Simulation summary

formula; symmetry; system; functional; remark; substitution energy [eV]
ZrWO4; #141; tantalum replacing zirconium (Ta_Zr), 1/4 substitution; revTPSS; doubtful: it includes the strain energy of another functional's geometry; 3.22
Rb2K2HgP2; #166; antimony replacing phosphorus (Sb_P), 1/8 substitution; GGA-PBEsol; -; -0.12